First-principles data

Task: estimate the r2SCAN meta-GGA result for a (112̄2) slab of Sr₂Pb (space group P6₃/mmc).
Answer: E_surf 0.60 J m-2

Task: estimate the r2SCAN meta-GGA result for a (112) slab of CuAl2-type FeSn₂.
Answer: E_surf 0.82 J m-2

Task: estimate the r2SCAN meta-GGA result for a (010) slab of Sc₃TaN₄ (space group Cmmm).
Answer: E_surf 1.54 J m-2

Q: What does r2SCAN meta-GGA give for a (101) slab of Li₄NbO₄ (space group I4/m)?
A: The E_surf is 0.51 J m-2.

Task: estimate the DFT (PBEsol) result for a (102) slab of HoScMg (space group Pnma).
Answer: E_surf 1.15 J m-2

Task: estimate the r2SCAN meta-GGA result for a (001) slab of SrCdSn₂O₆ (space group P1̄).
Answer: E_surf 0.64 J m-2

Q: What does r2SCAN meta-GGA give for a (110) slab of Zr₂CoCuGe₂ (space group I4̄2d) (spin polarisation off)?
A: The E_surf is 2.15 J m-2.

Task: estimate the r2SCAN meta-GGA result for the (10-12) surface of Sc2Si2Se (space group P-6m2).
Answer: E_surf 0.71 J m-2

Q: What does r2SCAN meta-GGA give for a (103) slab of RuIr₂ZnGa₂Ge₂ (space group Pnn2) (remark: may be polar)?
A: The E_surf is 1.52 J m-2.

Task: estimate the r²SCAN+rVV10 result for a (100) slab of ordered ZnIn₃.₇₅Ga₀.₂₅ON₄ (space group P1).
Answer: E_surf 1.31 J m-2

Q: What does r2SCAN meta-GGA give for a (111) slab of Mg₄SiAs (space group Cmmm) (remark: perhaps lowered by a distortion)?
A: The E_surf is 0.43 J m-2.

Task: estimate the r2SCAN meta-GGA result for the (100) surface of NiPtS2 (space group Pmmm) (no spin).
Answer: E_surf 0.88 J m-2

Task: estimate the r2SCAN meta-GGA result for a (101) slab of Sc₁₂C₅S₇ (space group C2/m).
Answer: E_surf 0.92 J m-2

Task: estimate the r²SCAN+rVV10 result for the (010) surface of MgZnSe4 (space group P21/c).
Answer: E_surf 0.45 J m-2

Q: What does DFT (PBEsol) give for a (100) slab of PtHg₂ (space group P4/mmm)?
A: The E_surf is 0.72 J m-2.

Task: estimate the r²SCAN+rVV10 result for the (112) surface of InAl2BiSb2 (space group I-4m2).
Answer: E_surf 0.72 J m-2

Task: estimate the r2SCAN meta-GGA result for the (211) surface of Dy3Er3Pb2B2 (space group Amm2).
Answer: E_surf 1.01 J m-2

Task: estimate the r2SCAN meta-GGA result for a (131) slab of LaLu₃Te₆ (space group C2/m).
Answer: E_surf 0.39 J m-2

Q: What does r2SCAN meta-GGA give for a (110) slab of Sc₃MgN (space group Pm3̄m)?
A: The E_surf is 1.83 J m-2.

Task: estimate the r2SCAN meta-GGA result for a (001) slab of CoPt (space group Pmma).
Answer: E_surf 1.77 J m-2

Task: estimate the r2SCAN meta-GGA result for a (110) slab of TaAlSi (space group Fdd2).
Answer: E_surf 2.08 J m-2

Task: estimate the r²SCAN+rVV10 result for a (010) slab of SnO (space group Pmn2₁).
Answer: E_surf 0.19 J m-2

Task: estimate the r2SCAN meta-GGA result for a (010) slab of CoFe₂Te₃ (space group Imm2).
Answer: E_surf 0.35 J m-2

Q: What does r2SCAN meta-GGA give for a (201) slab of CaPtSi (space group P2₁3)?
A: The E_surf is 1.26 J m-2.

Q: What does r2SCAN meta-GGA give for a (201) slab of CsRbZrTe₃ (space group Pbcm)?
A: The E_surf is 0.19 J m-2.

Task: estimate the r²SCAN+rVV10 result for a (0001) slab of NaLa₂BiTeSe (space group P3̄m1).
Answer: E_surf 0.44 J m-2

Q: What does r²SCAN+rVV10 give for the (001) surface of Be2SiTe4 (space group I-4)?
A: The E_surf is 0.60 J m-2.

Q: What does r2SCAN meta-GGA give for a (010) slab of NiCrO₄ (space group Cmcm)?
A: The E_surf is 0.77 J m-2.

Task: estimate the r2SCAN meta-GGA result for the (100) surface of TaW2Si6 (space group C222).
Answer: E_surf 2.08 J m-2

Task: estimate the r2SCAN meta-GGA result for a (100) slab of AcN (space group Fm3̄m).
Answer: E_surf 0.52 J m-2

Q: What does r2SCAN meta-GGA give for the (10-1) surface of CoAl(BO3)2 (space group P21/c) (no spin)?
A: The E_surf is 1.86 J m-2.

Q: What does r2SCAN meta-GGA give for a (114) slab of Y₂MgAu₆ (space group I4/mmm)?
A: The E_surf is 1.07 J m-2.